Computed values

We ran rev-vdW-DF2//r2SCAN+rVV10 on the reaction O-[C8H11O2Si]* + Ru(EtCp)2 → O-Ru(EtCp)* + [C8H11O2Si]EtCp (Ru(EtCp)2 = bis(ethylcyclopentadienyl)ruthenium) at a full inhibitor layer of trimethoxy(phenyl)silane (bound by SiPh(OMe)3 + H* → SiC8H11O2* + CH4O; 2.1 per nm²), less one molecule per cell, on amorphous SiO2 surface with an OH density of 4.1 nm⁻² (slab cell with a surface area of 1.45 nm²) (remark: not checked against measurements; a higher saddle may lie on the way; from a constrained structure, not a true saddle; one patch of a glass that a learned potential made; the reference layer relaxed to a lower form; the slab has a lower form) and found that its ΔE‡ relative to the separated reactants is 3.70 eV and its surface reaction barrier starting from the adsorbed state is 4.57 eV.